Computed values

rigid-ion Morse (force field) predicts that SrCaSn2O6 in P4/mmm has a lowest optical-branch frequency at the BZ center (negative for an imaginary mode) of -36.42 1/cm.
PET-OMAD-S+D3(BJ) (machine-learned potential) gives HfGeSi4O12 in C2, no. 5 a volume per atom of 13.4 A^3/atom.
HSEsol gives ordered RuGe0.25Si0.75 in R3, no. 146 (+3% biaxial strain parallel to (11-20)) (remark: doubtful: the step to a band edge, which was taken from another method's bands, may not hold here) a calculated direct band gap of 0.492 eV.
DFT-PBEsol predicts that Ge3N4 in I-43d (+0.75% biaxial strain in the (111) plane) has a volume per atom of 11.4 A^3/atom.
Stillinger-Weber (force field) gives ordered ZnSe0.5Te0.5 in P3m1, no. 156 (uniaxial strain ∥ [0001]: -1.2%) a strain energy of 0.976 meV/atom and a tension-positive uniaxial stress of -1.015 GPa.
DFT-PBEsol gives Mn3Cd3O8 in C2/m, no. 12 (uniaxial strain ∥ [010]: +1.5%) a largest single-site spin moment (m_max) of 3.598 μB, a strain energy of 0.238 meV/atom and a tension-positive uniaxial stress of 0.300 GPa.
DFT-PBE gives Cs2SnPbCl6 in P4/mmm (+2% biaxial strain in the (001) plane) a volume per atom of 37.0 A^3/atom.
DFT-r2SCAN predicts that breithauptite (NiSb) in P63/mmc (+1% biaxial strain in the (0001) plane) has a (0001) out-of-plane strain of -0.842 %.
PBE+D3 predicts that ordered Sn0.5Si0.5C in P63mc, no. 186 has a calculated direct band gap of 2.984 eV.
DFT (LDA) predicts that MgZnBr4 in P2/m has an electron effective mass m* of 0.31 m₀.
DFT-PBE predicts that Na2Au2PbGe in Cm, no. 8 (+4.5% biaxial strain parallel to (001)) has a N(E) within ~0.2 eV of EF of 0.286 states/eV per atom, a strain energy of 15.43 meV/atom and a mean in-plane stress σ∥ (positive = tensile) of 2.177 GPa.
DFT-PBE gives ordered SnS0.5Te0.5 in Pm, no. 6 a ρ_calc of 5.247 g cm⁻³, a mean NN distance of 2.794 Å, a unit-cell edge length a of 4.591 Å, a length of lattice vector b of 4.305 Å, a length of lattice vector c of 6.398 Å and a β (conventional cell) of 96.34 deg.